Formula; Symmetry; System; Theory; Result
Co3AgAl4; P3m1, #156; on the lattice of Co3CuAl4; LDA; "density of states N(E) averaged over approximately EF ± 0.2 eV 0.817 states/eV per atom; spin polarization near the Fermi level -25.08 %; maximum site-projected spin moment 1.243 μB"
C6H4F4Br2N2; P-1, #2; -; LDA; average volume per atom 12.2 Å3/atom